Compound & Space group & Case & Functional & Result \\
\hline
Ge5 Si1 & P-3m1 & - & DFT-r2SCAN & lowest optical phonon frequency at Γ (imaginary shown as negative) 43.73 cm^-1; directionally averaged lattice thermal conductivity κL at 300 K 43.57 W/mK; lattice contribution to the thermal conductivity normal to the c axis at 300 K 51.00 W/mK; mean phonon thermal conductivity κph at 300 K, excluding phonon-isotope scattering 50.24 W/mK \\
Fr4 Na4 Se1 Te3 & I4mm & - & DFT-PBEsol & lowest optical phonon frequency at Γ (imaginary shown as negative) 28.41 cm^-1 \\
C3 I1 N1 & P21/m & at 6 GPa & HSE06+D3 & lowest optical phonon frequency at Γ (imaginary shown as negative) 60.00 cm^-1 \\
La3SbTe2 & Immm & - & DFT-r2SCAN & lowest optical phonon frequency at Γ (imaginary shown as negative) 54.97 cm^-1 \\
Mn1 Ni5 & Cmmm & - & DFT-HSE06 & lowest optical phonon frequency at Γ (imaginary shown as negative) 135.2 cm^-1 \\
Co6 Sn3 Ti1 V2 & Immm & at 8 GPa & DFT-PBEsol & lowest optical phonon frequency at Γ (imaginary shown as negative) 86.18 cm^-1 \\
Al1 Zn2 & Cmmm & on the lattice of Ag2Al & DFT-HSE06 & lowest optical phonon frequency at Γ (imaginary shown as negative) 50.56 cm^-1 \\
Al2 As4 In4 N1 Sb1 & Pm & +1% uniaxial strain along [100] & DFT-r2SCAN & lowest optical phonon frequency at Γ (imaginary shown as negative) 36.71 cm^-1 \\